gas-phase dissociative electron attachment e⁻ + Sn(SMe)4 → Sn(SMe)3⁻ + SMe by r2SCAN-D4//ωB97X-D3(BJ) (remark: not checked against measurements) => thermochemical threshold energy at 0 K -0.17 eV
the gas-phase dissociative ionization e⁻ + TaF5(C2H4) → TaF5⁺ + C2H4 + 2 e⁻ by r2SCAN-D4//ωB97X-D3(BJ) (remark: not checked against measurements) => thermochemical threshold energy at 0 K 13.76 eV